| Formula | Space group | Case | Theory | Remark | Result |
|---|---|---|---|---|---|
| amorphous oxide with a metal composition of In:Ga:Zn = 5:1:3 | - | In atom (bonded to 5 O; to 6 O without the defect; 2.35 Å from the defect) at an O vacancy (charge +2; the missing O was bonded to 2 In and 1 Zn; nearest metals Zn at 2.2 Å, In at 2.3 Å, In at 2.7 Å, Zn at 3.2 Å and In at 3.3 Å) | r²SCAN | such values missed their lab check, which had only other elements; a learned potential made the glass | ¹¹⁵In quadrupolar coupling constant C_Q 225 MHz; quadrupolar asymmetry parameter η$_{Q}$ 0.61 |
| 4H-SiC | P63mc | interstitial N next to interstitial O, 4H polytype, charge +1, Cs symmetry | RPBE at r2SCAN's lattice | - | mean N–C distance (defect N to 2 C neighbours) 1.465 angstrom; O–C bond length at the defect 1.454 angstrom |